Simulation summary

crystal, theory, remark, result
single Ni atom adsorbed on the Cu(111) surface at a biaxial tensile strain of 1.5%, transition-state theory on RPBE with r2SCAN+rVV10's prefactor, "not checked against measurements; only a scale, as the barrier is under 3 kT", rate per path of hopping in the easiest direction (25 °C) 3.7e+11 s⁻¹; rate per path of hopping in the easiest direction (100 °C) 5.3e+11 s⁻¹; rate per path of hopping in the easiest direction (250 °C) 7.9e+11 s⁻¹; rate per path of hopping in the easiest direction (400 °C) 9.9e+11 s⁻¹
Cu monomer on Ru(0001) with a quarter of the first-layer atoms replaced by W, transition-state theory on PBEsol with r2SCAN+rVV10's prefactor, not checked against measurements; the added element's arrangement is assumed, rate per path of hopping in the easiest direction (25 °C) 3.5e+09 s⁻¹; rate per path of hopping in the easiest direction (100 °C) 1.2e+10 s⁻¹; rate per path of hopping in the easiest direction (250 °C) 5.3e+10 s⁻¹